When a nearest-neighbor N_{O}–Ti_{Hf} pair in m-HfO₂ (charge 0, spin 1/2, on the O site with 3 Hf at a mean 2.08 Å, about C1 symmetry, nucleus: Hf with 6 O at 2.02 to 2.27 Å and 1 N at 2.22 Å, 2.22 Å from the atom with the most spin) is calculated with r²SCAN on HSE06 geometries (remark: this charge is never the stable one), the spin density integrated over the atom's Voronoi cell is -0.007 electrons.
When a nearest-neighbor S_{Si}–Te_{Si} pair in diamond cubic Si (spin magnetic moments of 0 and 1 μB in charge states +2 and +1, respectively) is calculated with DD-r²SCAN (remark: such values missed their lab check), the reorganisation energy λ for q = +2, starting at the q = +1 equilibrium geometry is 0.03 eV, the mean number of phonons emitted (Huang–Rhys factor) on relaxing in charge state +2 from the charge +1 geometry is 1.0, the ħω_eff, charge state q = +2, along the +2/+1 configuration coordinate is 29 meV, the reorganisation energy λ for q = +1, starting at the q = +2 equilibrium geometry is 0.03 eV, the mean number of phonons emitted (Huang–Rhys factor) on relaxing in charge state +1 from the charge +2 geometry is 0.96 and the ħω_eff, charge state q = +1, along the +2/+1 configuration coordinate is 28 meV.
When a Si atom (in C4H12NSi; bonded to 2 H and N, and to N of the surface) of the adsorbed product of the step N-H* + SiH2(NEt2)2 → N-SiH2(NEt2)* + HNEt2 on NH-terminated TiN(111) (1 ML of NH on the sites of the next N layer) (surface concentration Γ = 1.08 nm⁻²) is calculated with PBEsol ΔSCF on r²SCAN+rVV10 geometries (remark: its lab check passed, but had no case like this; an idealized termination; the product may have lower forms; the hole is probably overscreened in this small cell), the binding energy of the Si 2p3/2 photoemission line (zero at the Fermi level, calibrated using one measured line) is 101.09 eV.
We ran r²SCAN+rVV10 on the reaction Si-O + HF → Si-F + H-O of one molecule with one Si-O bond in Y₂Si₂O₇ with an amorphous structure (one site chosen for a low-lying TS, bond length 1.61 Å, attacked Si neighbors: 4 O, leaving O neighbors: 1 Si + 2 Y, angles to the bond: 88°, 141°) (remark: this method missed its lab check on reaction energies; a learned potential made the glass; other bonds change too; the search is unsure in glasses with a metal; the molecule splits at another bond first; the attacked bond doesn't fully break) and found that its free energy change of the reaction at 25 °C with every gaseous species at 1 bar is 0.04 eV, its free energy change of the reaction at 400 °C with every gaseous species at 1 bar is 0.65 eV and its free energy change of the reaction at 900 °C with every gaseous species at 1 bar is 1.43 eV.
We ran r²SCAN on HSE06 geometries on a nearest-neighbor Mg_{C}–N_{C} pair in diamond (C) (charge 0, spin 1/2, about Cs symmetry, nucleus: C with 3 C at 1.48 to 1.49 Å and 1 Mg at 1.84 Å, 3.0 Å from the atom with the most spin, mean of 2 alike) (remark: in a test radical the isotropic part was over 25% off the all-electron value) and found that its A_iso(¹³C) is 15.8 MHz and its ¹³C anisotropic hyperfine parameter b (A∥ = a + 2b) is 11.0 MHz.
We ran harmonic transition-state theory on r²SCAN+rVV10//rev-vdW-DF2 on the reaction Al(N(CH3)2)3* → Al(N(CH3)2)2* + N(CH3)2* on Al/Ni-terminated NiAl(110) precovered with 21.9 Ni per nm² (slab cell with a surface area of 1.64 nm²) (remark: the same calculation in rev-vdW-DF2 missed its lab check on clean surfaces' barriers; may include the slab's own magnetism; the program warned about an electronic state; may be too fast, as any rise to the separated fragments isn't counted) and found that its log10 of the forward rate constant in s⁻¹ at 200 °C is 7.0, its log10 of the forward rate constant in s⁻¹ at 300 °C is 8.1, its log10 of the forward rate constant in s⁻¹ at 400 °C is 8.9 and its log10 of the probability of reaction per surface impingement from the gas at 300 °C is 0.0.
We ran RPBE on rescaled r²SCAN geometries on an Iᵢ center in TiSi₂ [Fddd, orthorhombic] (I pushes one Si aside and takes its lattice position, I2 atmosphere at 1 bar, barring compound formation) (remark: not checked against measurements; the small cell strains the interstitial, raising its energy) and found that its common logarithm of the equilibrium I-to-host atom ratio in solid solution at 100 °C is -73.9, its common logarithm of the equilibrium I-to-host atom ratio in solid solution at 400 °C is -43.3 and its common logarithm of the equilibrium I-to-host atom ratio in solid solution at 800 °C is -29.0.
We ran DFT (r2SCAN) on an O atom (bonded to 1 In and 2 Ga; 3.63 Å from the defect) at interstitial H (charge +1; as a hydroxyl; nearest metals Ga at 2.3 Å, Ga at 2.6 Å, In at 2.7 Å, Ga at 2.8 Å and In at 3.0 Å) in amorphous oxide with a metal composition of In:Ga:Zn = 1:2:1 (remark: such values missed their lab check; a learned potential made the glass) and found that its nuclear quadrupole coupling constant C_Q of ¹⁷O is 5.57 MHz and its η_Q is 0.33.
When Mg/Ti co-substituted AlN in the layered hexagonal phase, kept flat, with cation-site fractions of 8.33% and 8.33%, respectively (pinned to the wurtzite polymorph's (0001) surface mesh, biaxial in-plane strain of +1%, cation disorder from a single Al₄₀Mg₄Ti₄N₄₈ SQS) is calculated with DFT (r2SCAN) (remark: not checked against measurements), the lattice parameter a is 3.182 Å and the c is 4.367 Å.
We ran r²SCAN with half a core hole on an O atom (of a hydroxyl; neighbours Ga at 1.88 Å (which has 4 O), In at 2.18 Å (6 O); H at 0.997 Å; 1.0 Å from the defect) at interstitial H (charge +1; as a hydroxyl; nearest metals Ga at 2.3 Å, In at 2.5 Å, In at 2.8 Å, In at 3.1 Å and Zn at 3.2 Å) in amorphous InGaZnO4 (cooled at 3 K/ps) (1 eV broadening, energy scale calibrated to ZnO's measured peak) (remark: not checked against measurements; a learned potential made the glass) and found that its O K-edge σ_abs at peak 1 of 2 is 0.60 Mb and its O K-edge absorption cross section at the 2nd of 2 peaks is 1.77 Mb.
We ran DFT (r2SCAN) on S substituting for Si at the coincidence interface of Si-terminated NiSi2(111) with Ta-terminated WC-type TaN(0001) (substituting for Si 1.0 Å from the interface plane, one solute atom per 0.88 nm², matched at 7:12 surface cells, rotated by 10.9°, TaN strained by -1% and -1%) (remark: not checked against measurements; an idealized interface, with no sites tried inside the TaN) and found that its E_seg relative to a substitutional site in bulk NiSi₂ (negative if bound) is -0.56 eV.
When a 6-atom Sb cluster on α-cristobalite SiO2(101) with 2.4 OSiMe3 and 2.4 OH per nm² (unreacted with the surface) is calculated with DFT (PBEsol) (remark: the same calculation in r2SCAN+rVV10 missed its lab check; may include a change of the surface itself; the flat form isn't level), the E_upright/heaped − E_flat is -1.99 eV.
When B_Si in the vicinity of the SiO₂/Si(001) interface (distance from interface 1 into the Si: 0.6 Å) is calculated with HISS (remark: one site in one model; shallow levels aren't counted), the charge state of lowest formation energy with E_F at the silicon valence band edge is 0.00 e and the stable charge q with the Fermi energy at the bottom of the Si conduction band is -1 e.
When a Nbᵢ center in W₂C [P3̄1m, trigonal] is calculated with PBEsol on r²SCAN geometries (remark: not checked against measurements; it pushes an atom of W off its site), the heat of solution of Nb from bulk niobium is 5.40 eV.
When a Cuᵢ center in MgO [Fm3̄m, cubic] (+2 charge state with 1 unpaired e⁻) is calculated with hybrid DFT (HSE06) (remark: its small supercell probably lowers the symmetry; rough, as an atom is too loosely held to be harmonic), the harmonic copper–oxygen stretch constant for the 2 closest oxygen atoms is 17.8 eV/Å², the spring constant for stretching between copper and the 3rd closest oxygen atom is 4.9 eV/Å², the spring constant along the line from copper to the 4th closest oxygen atom is 4.1 eV/Å², the Cu–Mg stretching force constant for the nearest Mg atom is 9.8 eV/Å², the k_stretch(Cu–Mg) for the 2nd closest Mg atom to Cu is 9.1 eV/Å² and the Cu–Mg bond-stretching force constant k (3rd–4th closest Mg atoms) is 7.2 eV/Å².
We ran r²SCAN with semicore states on a Zn atom (bonded to 4 O at 1.91 to 2.11 Å) in amorphous oxide with a metal composition of In:Ga:Zn = 1:4:1 (defect-free quenched configuration #8) (remark: such values missed their lab check; a learned potential made the glass) and found that its zinc-67 quadrupolar coupling C_Q is -25.1 MHz.
When an O atom (bonded to 2 Ga and 1 Zn; 3.15 Å from the defect) at an O vacancy holding one H (charge -1; as H on metal; the missing O was bonded to 3 In; nearest metals In at 2.1 Å, In at 2.6 Å, In at 2.6 Å, Ga at 2.6 Å and Ga at 3.1 Å) in amorphous oxide with a metal composition of In:Ga:Zn = 2:1:3 is calculated with DFT (r2SCAN) (remark: such values missed their lab check; a learned potential made the glass; the structure isn't a minimum in HSE06; it may ionize in a larger cell; metals trap two of the electrons, and in HSE06 such forms are almost never as stable as charge +1), the nuclear quadrupole coupling constant C_Q of ¹⁷O is 4.72 MHz and the η_Q is 0.27.
We ran r²SCAN+rVV10 on an isolated Ni adatom on strained Ti(0001) (in-plane ε_xx = ε_yy = −1.5%) (remark: this method missed its lab check on metal adatoms) and found that its adatom adsorption energy E_ads (gas-phase atom as zero, negative if bound) is -4.507 eV.
When the reaction Ni(tmeda)Cl* + Al(CH3)2Cl2* → Ni(tmeda)(CH3)Cl* + Al(CH3)Cl2* on Al-terminated Ni2Al3(10-11) (tmeda: tetramethylethylenediamine) is calculated with harmonic transition-state theory on RPBE//rev-vdW-DF2 (remark: a bond is so stretched that an adsorbate may be little more than its pieces; the barrier may be far too high, as the path may not begin at the reactant's lowest pose; further bonds break past the saddle), the log10 k_b (s⁻¹ per site, unit coverages) at 300 °C is -3.9.
We ran r²SCAN+rVV10 on the ligand transfer F* + GeCl4 → Cl* + GeFCl3, which hands Cl to a top Al atom (originally bonded to 4 F and 2 O) on amorphous-state AlOF (1.39 nm² slab cell) (remark: one site of one small amorphous model; the starting site has a lower form) and found that its atomic charge of the reacting Al atom at the transition state from Bader analysis is 2.62 e, its atomic charge of the reacting F atom at the transition state from Bader analysis is -0.82 e, its atomic charge of the reacting Ge atom at the transition state from Bader analysis is 2.06 e and its atomic charge of the reacting Cl atom at the transition state from Bader analysis is -0.69 e.
We ran DFT (LDA) on Sr/Ge co-doped zinc-blende AlN (4.17% Sr and 4.17% Ge, as fractions of cation sites) (0 GPa, Al₄₄Sr₂Ge₂N₄₈ quasirandom supercell, single configuration) (remark: not checked against measurements) and found that its lattice parameter a is 4.390 Å.
We ran DFT (r2SCAN) on a nearest-neighbor Na_{Zn}–Va_{S} pair in cubic ZnS (charge -1, atom: S with 3 Zn at 2.28 Å and 1 Na at 2.63 Å, 2.6 Å from the defect) and found that its ground-state Bader charge of S is -1.01 e and its shift in the QTAIM atomic charge of S from its value in the defect-free crystal is -0.07 e.
We ran r²SCAN on HSE06 geometries on a nearest-neighbor Mn_{Ga}–Sc_{Ga} pair in wurtzite GaN [P6₃mc, hexagonal] (charge +1, spin 3/2, about Cs symmetry, nucleus: Sc with 4 N at 2.04 to 2.12 Å, part of the defect, 3.16 Å from the atom with the most spin) and found that its spin density integrated over the atom's Voronoi cell is 0.011 electrons.
We ran r²SCAN molecular dynamics on the recoil ejection of O from the surface of rearranged form of fluorinated β-Ga2O3(010), with terminal F and bridging F (kick along the outward normal to the O atom, which has 4 O-Ga bonds to the surface and lies 3.01 Å below the highest atom, 1.37 nm² cell at 0 K) (remark: not checked against measurements) and found that its estimated outward kinetic energy of the ejected O atom after a recoil of 11.9 eV is 0.71 eV.